Crystal  System  Functional  Remark  Result
aqueous-phase reaction of NH2O⁻ with GeH2(GeH3)-GeH3 (Ge cluster model) that breaks the Ge-Ge bond  direct mechanism with no adduct intermediate, 3 additional explicit waters, etchant concentration 1 mol/L  PBE0-D3(BJ)/SMD//B3LYP-D4  this method missed its lab check  ΔG of the reactant complex vs. separated reactants (25 °C) 17.3 kJ/mol; ΔG of the intermediate vs. separated reactants (bond broken, new group bound to the center, 25 °C) 81.3 kJ/mol; relative Gibbs energy of TS2 (hydrogen transfer, 25 °C, separated reactants as zero) 122.0 kJ/mol; relative free energy of the product complex (PC) at 25 °C, with the sum of the isolated reactants set to zero 51.6 kJ/mol
aqueous Sn-O scission with HF as the etching species (Sn(OH)2F-OSn(OH)3 cluster for SnO2)  plus 3 explicit H2O, etchant conc. 1 M, route beginning with attachment of the incoming group to the metal  LC-ωPBE-D3(BJ)/SMD//B3LYP-D4  this method missed its lab check; includes the metal's uptake of water; the metal may hold too few waters; forms with a further bridge, which can be much lower, were left out  ΔG of the reactant complex vs. separated reactants (25 °C) -84.2 kJ/mol; relative Gibbs free energy of TS1 (Sn-F bond forming and 2 H transfers, 25 °C, separated reactants set to zero) -65.9 kJ/mol; relative free energy of the pre-cleavage intermediate carrying a new non-aqua ligand on the metal (25 °C, sum of isolated reactants set to zero) -112.8 kJ/mol; relative free energy of the product complex (PC) at 25 °C, with the sum of the isolated reactants set to zero -102.6 kJ/mol
oxidation of the Si-Si bond in the silicon cluster model Si(SiH3)F2-SiH3 by H2SO5 in aqueous solution  3 extra waters included explicitly, relative to the preassociated etchant at 1 M, multistep oxidation path  r²SCAN-D4/SMD//B3LYP-D4  this method missed its lab check; a structure keeps a stray imaginary mode  ΔG of the reactant complex vs. separated reactants (25 °C) 26.1 kJ/mol
aqueous cleavage of the Si-O bond of SiH(SiH3)2-OH (a cluster model of silicon) by F⁻  explicit solvation by 3 further H2O, 1 mol dm⁻³ etchant, by an associative mechanism  ωB97M-V/SMD//B3LYP-D4  this method missed its lab check  ΔG of the reactant complex vs. separated reactants (25 °C) 21.5 kJ/mol; G_rel of the 1st TS (forming Si–F bond, 25 °C, zero at separated reactants) 43.2 kJ/mol; ΔG(separated reactants → intermediate adduct) at 25 °C 33.1 kJ/mol; relative Gibbs energy of TS2 at 25 °C (Si-O cleavage and 2 H transfers, separated reactants set to zero) 83.5 kJ/mol; relative free energy of the product complex (PC) at 25 °C, with the sum of the isolated reactants set to zero 30.9 kJ/mol
acid hydrolysis of the Si–N bond in the SiCN cluster model Si(OH)3-NHCH3 by aqueous H3O⁺  explicit solvation by 3 further H2O, 1 mol dm⁻³ etchant, by an associative mechanism  ωB97M-V/C-PCM//B3LYP-D4  this method missed its lab check  ΔG of the reactant complex vs. separated reactants (25 °C) -26.9 kJ/mol; G_rel of the 1st TS (forming Si–O bond, 25 °C, zero at separated reactants) -22.9 kJ/mol; ΔG(separated reactants → intermediate adduct) at 25 °C -23.5 kJ/mol; ΔG‡ of the second TS (Si–N scission with H transfer, 25 °C) measured from the separated reactants 14.3 kJ/mol; relative free energy of the product complex (PC) at 25 °C, with the sum of the isolated reactants set to zero -94.6 kJ/mol
hydrolytic cleavage of the silicon–oxygen bond of the low-k organosilicate model compound Si(CH3)(OH)2-OSiH3 by H3O⁺ in aqueous acid  explicit solvation by 3 further H2O, 1 mol dm⁻³ etchant, by an associative mechanism  DLPNO-CCSD(T)/CBS//B3LYP-D4 plus ωB97M-V/SMD solvation  this method missed its lab check; probably too high, as the hydronium must stay beside the bond  ΔG of the reactant complex vs. separated reactants (25 °C) 33.5 kJ/mol; relative Gibbs free energy of TS1 (Si-O bond forming and 2 H transfers, 25 °C, separated reactants set to zero) 92.5 kJ/mol; ΔG(separated reactants → intermediate adduct) at 25 °C 90.9 kJ/mol; ΔG‡ of the second TS (Si–O scission with H transfer, 25 °C) measured from the separated reactants 94.6 kJ/mol; relative free energy of the product complex (PC) at 25 °C, with the sum of the isolated reactants set to zero 47.7 kJ/mol
HF2⁻-mediated Si–O bond scission in the SiO2 model cluster SiF3-OSi(OH)2F in water  explicit solvation by 3 further H2O, 1 mol dm⁻³ etchant, by an associative mechanism  ωB97M-V/SMD//B3LYP-D4  this method missed its lab check  ΔG of the reactant complex vs. separated reactants (25 °C) -1.5 kJ/mol; ΔG_TS1 referenced to the separate reactants (Si–F bond making and H transfer, T = 25 °C) 3.6 kJ/mol; G_rel of the 1st intermediate (adduct, T = 25 °C, referenced to separated reactants) -38.6 kJ/mol; ΔG(TS2, Si–F formation + H transfer) vs. separated reactants at 25 °C -18.1 kJ/mol; Gibbs energy ΔG of the 2nd intermediate (addition complex) relative to the infinitely separated reactants at 25 °C -45.5 kJ/mol; Gibbs energy of the third reaction intermediate (adduct) minus the summed Gibbs energies of the individual reactants at 25 °C -53.8 kJ/mol
the aqueous cleavage of the Ge-Si bond of Ge(SiH3)(OH)2-SiH3 (a cluster model of SiGe) by HCl  3 further explicit waters, etchant at 1 mol/L, its parts already together, direct path with no adduct  r²SCAN-D4/SMD//B3LYP-D4  this method missed its lab check  ΔG of the reactant complex vs. separated reactants (25 °C) 7.7 kJ/mol; free energy of activation for step 1 (Ge-Si bond rupture with Ge-Cl bond formation) relative to the separate reactants at 25 °C 142.2 kJ/mol; ΔG of the intermediate vs. separated reactants (bond broken, new group bound to the center, 25 °C) 135.9 kJ/mol; relative free energy of the product complex (PC) at 25 °C, with the sum of the isolated reactants set to zero -18.6 kJ/mol
solution-phase oxidation by HO2⁻ of the Si–Ge linkage in Si(SiH3)2(OH)–GeH3 (a cluster mimicking SiGe, with water as solvent)  3 additional explicit water molecules, 1 M etchant, stepwise oxidation  LC-ωPBE-D3(BJ)/SMD//B3LYP-D4  this method missed its lab check  ΔG of the reactant complex vs. separated reactants (25 °C) 24.7 kJ/mol; ΔG(separated reactants → intermediate adduct) at 25 °C 12.0 kJ/mol; Gibbs free energy change from the free reactants to the second transition state (Ge–O bond forms as the Si–Ge and O–O bonds break and hydrogen is transferred) at 25 °C 44.6 kJ/mol; relative free energy of the product complex (PC) at 25 °C, with the sum of the isolated reactants set to zero -437.5 kJ/mol
aqueous cleavage of the Si-N bond of Si(NHSiH3)2F-NHSiH3 (a cluster model of silicon nitride) by H2O2 (keeping its O-O bond)  explicit solvation by 3 further H2O, 1 mol dm⁻³ etchant, by an associative mechanism  PBE0-D3(BJ)/SMD//B3LYP-D4  this method missed its lab check  ΔG of the reactant complex vs. separated reactants (25 °C) 26.0 kJ/mol; G_rel of the 1st intermediate (adduct, T = 25 °C, referenced to separated reactants) 66.6 kJ/mol; Gibbs energy ΔG of the 2nd intermediate (addition complex) relative to the infinitely separated reactants at 25 °C 33.7 kJ/mol; Gibbs energy of the third reaction intermediate (adduct) minus the summed Gibbs energies of the individual reactants at 25 °C 30.9 kJ/mol; relative Gibbs energy of TS3 (Si-N scission, 25 °C, separated reactants = 0) 45.5 kJ/mol; relative free energy of the product complex (PC) at 25 °C, with the sum of the isolated reactants set to zero 3.5 kJ/mol
the aqueous cleavage of the Si-N bond of Si(OH)3-NH2 (a cluster model of silicon nitride) by water  1 further explicit water, in pure water, associative path  r²SCAN-D4/SMD//B3LYP-D4  this method missed its lab check  ΔG of the reactant complex vs. separated reactants (25 °C) 5.6 kJ/mol; relative Gibbs free energy of TS1 (Si-O bond forming and 2 H transfers, 25 °C, separated reactants set to zero) 47.7 kJ/mol; ΔG(separated reactants → intermediate adduct) at 25 °C -12.5 kJ/mol; ΔG_TS2 relative to the free reactants (Si-N breaking, T = 25 °C) -2.6 kJ/mol; relative free energy of the product complex (PC) at 25 °C, with the sum of the isolated reactants set to zero -44.9 kJ/mol
hydrolytic Si–N scission by liquid H2O in a Si(NH2)3-NHSi(OH)3 cluster representing silicon nitride  +3 explicit H2O, pure H2O, associative  ωB97M-V/SMD//B3LYP-D4  this method missed its lab check  ΔG of the reactant complex vs. separated reactants (25 °C) 4.5 kJ/mol; ΔG_TS1 referenced to the separate reactants (Si–O bond making and H transfer, T = 25 °C) 46.8 kJ/mol; G_rel of the 1st intermediate (adduct, T = 25 °C, referenced to separated reactants) -7.5 kJ/mol; relative Gibbs energy of TS2 (hydrogen transfer, 25 °C, separated reactants as zero) 39.2 kJ/mol; Gibbs energy ΔG of the 2nd intermediate (addition complex) relative to the infinitely separated reactants at 25 °C -7.5 kJ/mol; Gibbs energy of the third reaction intermediate (adduct) minus the summed Gibbs energies of the individual reactants at 25 °C 18.5 kJ/mol